r2SCAN meta-GGA run on KRhF4 in P2_1/c, No. 14 finished: formation energy per atom = -2.27 eV atom⁻¹
r2SCAN meta-GGA run on CoRh in P4/mmm, No. 123 finished: formation energy per atom = 0.02 eV atom⁻¹
r2SCAN+rVV10 run on Ca3Pm2UAs6 in C2/m, No. 12 finished: formation energy per atom = -1.44 eV atom⁻¹
r2SCAN meta-GGA run on V2MnB2 in Immm, No. 71 finished: formation energy per atom = -0.62 eV atom⁻¹
r2SCAN meta-GGA run on Mg3Ga4 in Immm, No. 71 finished: formation energy per atom = -0.09 eV atom⁻¹
r2SCAN+rVV10 run on DyPaSe4 in C2/m finished: formation energy per atom = -1.76 eV atom⁻¹
r2SCAN+rVV10 run on Rb2AgCl7 in C2/m finished: formation energy per atom = -1.20 eV atom⁻¹
r2SCAN+rVV10 run on C4H5ON2I in P-1 finished: formation energy per atom = -0.07 eV atom⁻¹
r2SCAN meta-GGA run on barium iridate in Cmcm, No. 63 finished: formation energy per atom = -1.75 eV atom⁻¹
r2SCAN+rVV10 run on K3PuCl6 in R-3, No. 148 finished: formation energy per atom = -2.37 eV atom⁻¹
r2SCAN meta-GGA run on Zr2IrGe2 in P4/mbm, No. 127 finished: formation energy per atom = -0.89 eV atom⁻¹
r2SCAN+rVV10 run on DyHBr2 in R3m, No. 160 finished: formation energy per atom = -1.77 eV atom⁻¹
r2SCAN meta-GGA run on YbCdSn in P-62m, No. 189 finished: formation energy per atom = -0.57 eV atom⁻¹
r2SCAN meta-GGA run on Cs3Pr(PO4)2 in P-3m1, No. 164 finished: formation energy per atom = -2.74 eV atom⁻¹
r2SCAN meta-GGA run on SrTcO4F in C2/m, No. 12 finished: formation energy per atom = -2.37 eV atom⁻¹
r2SCAN+rVV10 run on AgIn5S8 in C2 finished: formation energy per atom = -0.67 eV atom⁻¹
r2SCAN meta-GGA run on SrRhPb in C2/m finished: formation energy per atom = -0.53 eV atom⁻¹
r2SCAN meta-GGA run on La6AuSi2 in Immm finished: formation energy per atom = -0.56 eV atom⁻¹
r2SCAN meta-GGA run on CaMg15In4 in P4/mmm finished: formation energy per atom = -0.09 eV atom⁻¹
r2SCAN meta-GGA run on V4Co5 in I4/mmm, No. 139 finished: formation energy per atom = -0.02 eV atom⁻¹
r2SCAN meta-GGA run on Y5Rh4Ge10 in P4/mbm, No. 127 finished: formation energy per atom = -0.86 eV atom⁻¹
r2SCAN meta-GGA run on Y3Mg3CuGe2 in P-62m, No. 189 finished: formation energy per atom = -0.65 eV atom⁻¹
r2SCAN meta-GGA run on Ti4ZnAl5 in P4/m, No. 83 finished: formation energy per atom = -0.43 eV atom⁻¹
r2SCAN meta-GGA run on Sr2Ni5Cu12 in R-3m finished: formation energy per atom = -0.01 eV atom⁻¹
r2SCAN meta-GGA run on CoZn2Ga in Pmmn, No. 59 finished: formation energy per atom = -0.01 eV atom⁻¹
r2SCAN meta-GGA run on Ti4Fe4Si7 in I4/mmm finished: formation energy per atom = -0.59 eV atom⁻¹
r2SCAN meta-GGA run on MgAgAs in Pnma, No. 62 finished: formation energy per atom = -0.35 eV atom⁻¹
r2SCAN meta-GGA run on FeAsP in Pmn2_1, No. 31 finished: formation energy per atom = -0.27 eV atom⁻¹
r2SCAN+U run on RbKCrO3 in P-1, No. 2 finished: formation energy per atom = -2.02 eV atom⁻¹
r2SCAN meta-GGA run on ZrZn3 in P63/mmc finished: formation energy per atom = -0.32 eV atom⁻¹
r2SCAN meta-GGA run on W5MnIr6 in Immm finished: formation energy per atom = -0.28 eV atom⁻¹
r2SCAN meta-GGA run on SmIrGe2 in Immm, No. 71 finished: formation energy per atom = -0.89 eV atom⁻¹